{"formula": "Co1 Ir1 Si1", "sg": "P4/nmm", "xc": "HSE06", "density of electronic states g(E) within roughly 0.2 eV on either side of the Fermi level [states/eV per atom]": 0.390}
{"formula": "rock salt InAs", "sg": "Fm-3m", "xc": "r2SCAN-L", "density of electronic states g(E) within roughly 0.2 eV on either side of the Fermi level [states/eV per atom]": 0.593, "mean Fermi speed [10⁵ m/s]": 7.380}
{"formula": "TiZrCN", "sg": "R3m", "case": "-2.4% uniaxial strain along [1-100]", "xc": "LAK", "density of electronic states g(E) within roughly 0.2 eV on either side of the Fermi level [states/eV per atom]": 0.293, "mean Fermi speed [10⁵ m/s]": 6.804, "strain energy per atom [meV/atom]": 9.076, "uniaxial stress (tension positive) [GPa]": -10.77}
{"formula": "Cu2 Ge1 S4 Zn1", "sg": "P-42m", "case": "lattice fixed to that of Cu₂ZnSnS₄", "xc": "PBEsol", "density of electronic states g(E) within roughly 0.2 eV on either side of the Fermi level [states/eV per atom]": 0.113}